DFT results

Cu₂SiS₃ (space group Imm2)
functional: r2SCAN
density: 3.994 g/cm^3
mean distance to the closest neighbouring atom: 2.180 angstrom
lab value: Cu2SiS3 (tetragonal): density 3.63 g/cm³ (300 K, low-temperature allotrope)

cubic perovskite NaTaO₃
functional: PBEsol
density: 6.791 g/cm^3
mean distance to the closest neighbouring atom: 2.138 angstrom
lattice parameter along the a axis: 3.949 angstrom
minimum Ta–neighbor distance d_min: 1.975 angstrom
lab value: a = 3.88 Å (perovskite); NaTaO3 (Pnma): density 7.127 g/cm³ (single crystal)

Sr₂NiO₃I (space group P4/nmm)
functional: r2SCAN
density: 5.319 g/cm^3
mean distance to the closest neighbouring atom: 2.285 angstrom
lattice parameter along the a axis: 3.868 angstrom
c: 17.06 angstrom
average distance from the I site to its 18 nearest neighbors: 3.991 angstrom

MgLiCuGeSTe₃ (space group P1)
functional: HSE06
density: 4.505 g/cm^3
mean distance to the closest neighbouring atom: 2.441 angstrom
lattice parameter along the a axis: 6.027 angstrom
b-axis length: 6.040 angstrom
c: 7.195 angstrom
mean first-shell distance ⟨R⟩ for the Ge site: 2.274 angstrom

Ca₃PClBr₂ (space group P4/mmm)
functional: HSE06
density: 2.911 g/cm^3
mean distance to the closest neighbouring atom: 2.893 angstrom
lattice parameter along the a axis: 5.786 angstrom
c: 5.904 angstrom
average distance from the P site to its 6 nearest neighbors: 2.913 angstrom

C₁₀H₁₀Au₂Cl₂N₂Se₂ (space group P1̄)
functional: HSE06+D3
density: 3.286 g/cm^3
mean distance to the closest neighbouring atom: 1.306 angstrom
lattice parameter along the a axis: 8.968 angstrom
b-axis length: 9.401 angstrom
c: 10.02 angstrom
average distance from the Se site to its 2 nearest neighbors: 1.859 angstrom

Zr₂Sn (space group I4/mmm)
functional: r2SCAN
density: 7.297 g/cm^3
mean distance to the closest neighbouring atom: 2.939 angstrom
lattice parameter along the a axis: 4.118 angstrom
c: 16.16 angstrom
minimum Sn–neighbor distance d_min: 2.953 angstrom

TiNb₃C₄ (space group Pmm2)
functional: r2SCAN
density: 6.420 g/cm^3
mean distance to the closest neighbouring atom: 2.159 angstrom
lattice parameter along the a axis: 3.088 angstrom
b-axis length: 3.100 angstrom
c: 10.12 angstrom
average distance from the C site to its 2 nearest neighbors: 2.174 angstrom